With r2SCAN, we obtain for Li2Mg2HgCd5 (R-3m) an energy above the lowest-energy combination of other phases of 22 meV/atom.

With r2SCAN, we obtain for Ti3N2H (R3m) an energy above the lowest-energy combination of other phases of 10 meV/atom and a density of states at the Fermi level of 0.39 per eV per atom.